First-principles data

When ordered Mg0.5Zn0.5O (R-3m) ([11-20] axis strained uniaxially by +1%) is calculated with PBEsol+D3 (remark: without LO-TO splitting), the highest zone-center phonon is 630 cm⁻¹.
We ran DFT-r2SCAN on CdO (cadmium oxide) (P42/mnm) and found that its density is 6.280 g/cm³, its mean distance to the nearest neighbour is 2.164 Å, its lattice constant a is 6.089 Å, its lattice constant c is 3.663 Å and its mean distance from the Cd site to its 4 nearest neighbours is 2.197 Å. In experiments on CdO (rock-salt, Fm-3m), the density is 8.15 g/cm³.
When CN3Ti2V2 (Pmm2) is calculated with DFT-PBE, the density is 5.619 g/cm³, the mean distance to the nearest neighbour is 2.074 Å, the lattice constant a is 2.978 Å, the lattice constant b is 4.190 Å, the lattice constant c is 5.960 Å and the mean distance from the V site to its 6 nearest neighbours is 2.100 Å.
We ran DFT-r2SCAN on AlAsIn5P5 (P3m1) ([1-100] axis strained uniaxially by +2.4%) and found that its volume is 26 Å³ per atom.
When Al4In2N5Sb (P3m1) is calculated with rev-vdW-DF2, the volume is 15 Å³ per atom.
When GeO7SiY2 (Cm) (ε_biax = -1.5% in the (010) plane) is calculated with DFT-PBE (remark: doubtful), the hole mass (harmonic mean over directions) is 3.284 m_e.
When PbSZr (P4/nmm) (ε_biax = -3% in the (001) plane) is calculated with PET-OMAD-S (machine-learned potential), the volume is 20 Å³ per atom.
When h-boron nitride (P63/mmc) ([1-100] axis strained uniaxially by +1%) is calculated with rev-vdW-DF2 (remark: doubtful), the hole mass (harmonic mean over directions) is 0.946 m_e.